First-principles data

formula & space group & case & method & remark & E_vac − E_F [eV] \\
\hline
FeTeS & Pmn2₁ & (010)-oriented surface, slab thickness = 14.6 Å & GGA-PBEsol & doubtful & 4.84 \\
MnP-type palladium monosilicide & Pnma & (100)-oriented surface, slab thickness = 5.6 Å & GGA-PBEsol & - & 5.03 \\